AM05 gives V2CoNi3Sn2 (Pn-3m) (remark: doubtful: it includes the strain energy of another functional's geometry) a formation energy from the elements of -0.1 eV atom⁻¹.